Calculated properties

We ran optB86b-vdW on rhombohedral ordered Mg0.75Zn0.25Se in R-3m, no. 166 and found that its directional harmonic mean hole mass ⟨1/mh*⟩⁻¹ is 0.596 m_0.

When trigonal Sn2PtSe6 in P-31m, no. 162 (-0.75% biaxial strain parallel to (0001)) is calculated with r2SCAN+rVV10, the cell volume per atom is 25.0 A^3/atom.

When La4Pt3O8 in I4/mmm is calculated with DFT-r2SCAN, the volumetric mass density is 9.405 g/cc, the ⟨dNN⟩ is 2.232 Å, the a-axis length is 4.151 Å, the unit cell dimension c is 26.00 Å and the mean bond length between the Pt site and its 4 nearest neighbours is 2.078 Å.

When orthorhombic TaNbAsSb in Pmm2, no. 25 is calculated with DFT-PBEsol, the lowest optical phonon frequency at Γ (imaginary shown as negative) is 54.32 cm^-1.